Calculated properties

1. β-Si3N4(0001) with 6.0 NH2 and 6.0 NH per nm², etch step (*N)2(*NH)Si(OH) + HF(g) → (*N)2(*NH)SiF + H2O(g) (HF replacing OH), 1.50 nm² cell: HSE06-D3(BJ)//r2SCAN+rVV10 with a CCSD(T) cluster correction (remark: not checked against measurements) energy of adsorption before reaction (negative = favourable) -0.62 eV, net energy change from isolated reactants to isolated products -0.22 eV, ΔE (separated reactants → adsorbed products) -0.68 eV, energy required to desorb the volatile reaction product 0.47 eV
2. InGaZnO4 in the amorphous state, Zn atom (bonded to 5 O; 2.34 Å from the defect) at interstitial H (charge -1; as a hydroxyl; nearest metals Zn at 2.3 Å, Ga at 2.5 Å, Zn at 2.8 Å, Ga at 2.9 Å and Ga at 3.2 Å): HSE06 on r2SCAN geometries (remark: such values missed their lab check; a learned potential made the glass; it may ionize in a larger cell; metals trap two of the electrons, and in HSE06 such forms are almost never as stable as charge +1; includes a lasting rearrangement of the glass) ⁶⁷Zn quadrupole coupling constant (C_Q) -21.8 MHz
3. Si-N bond scission by aqueous HF in Si(NH2)F2-NHSiH3 (a model cluster for Si3N4), 3 further explicit waters, etchant at 1 mol/L, associative path: ωB97M-V/SMD//B3LYP-D4 (remark: this method missed its lab check) reactant-complex free energy at 25 °C, referenced to the free reactants 25.5 kJ/mol, ΔG_TS1 vs. isolated reactants (Si–F bond making plus 4 H transfers, T = 25 °C) 38.6 kJ/mol, free energy of intermediate 1 (adduct) at 25 °C with respect to the separated reactants -47.2 kJ/mol, ΔG of TS2 vs. separated reactants (Si–O formation, 25 °C) -20.0 kJ/mol, Gibbs free energy of the second intermediate (adduct) relative to the separated reactants at 25 °C -33.0 kJ/mol, ΔG‡ of TS3 (step with 3 H transfers) with respect to the separated reactants at 25 °C -12.1 kJ/mol
4. a free-standing (111) film of 5 cation layers cut from polar orthorhombic (Pca21) HfO2, polar axis c, with 1 × (F⁻ added on the positive face and H⁺ added on the negative face) per 45 Å² cell: r2SCAN+rVV10 (remark: not checked against measurements) effective co-ordination number of cation layer 1, counting inwards from the face with positive bound polarisation charge 5.8, effective co-ordination number of cation layer 2, counting inwards from the face with positive bound polarisation charge 6.8, effective co-ordination number of cation layer 3, counting inwards from the face with positive bound polarisation charge 6.8, effective co-ordination number of cation layer 4, counting inwards from the face with positive bound polarisation charge 6.8, effective co-ordination number of cation layer 5, counting inwards from the face with positive bound polarisation charge 5.9
5. the reaction TiCpCl3(g) + 7/4 Si2H6(g) → TiSi2(s) + 3/2 SiCl2(g) + 5/2 C2H4(g) + 11/4 H2(g): CCSD(T) with measured sublimation enthalpies and rev-vdW-DF2's formation energy of the solid enthalpy of reaction at 298 K 1.94 eV
6. oxygen interstitial defect in a-In-Ga-O, In/Ga = 1/5, Fermi level at the conduction band minimum, against ½O2: DFT (r2SCAN) (remark: a learned potential made the glass; not checked against measurements, and a related check on crystals missed) formation energy spread (1σ) over sites at charge 0 0.15 eV, formation energy spread (1σ) over sites at charge -2 0.40 eV
7. H-transfer step from adsorbed CH3CH2C(O)CHCCHCHCH to the Ru(0001) surface, CH3CH2C(O)CHCCHCHCH* → CH3CHC(O)CHCCHCHCH* + H*: RPBE//rev-vdW-DF2 activation energy from the adsorbed reactant 0.38 eV
8. the gas-phase dissociative electron attachment e⁻ + Si(tBu)F3 → SiF3 + tBu⁻: B2GP-PLYP-D3(BJ)//ωB97X-D3(BJ) (remark: not checked against measurements) thermochemical onset at 0 K 4.00 eV